Formula & Symmetry & Theory & Bulk elastic modulus [GPa] \\
\hline
Rb$_3$K$_2$LiSb$_2$ & R-3m & HSE06 & 13 \\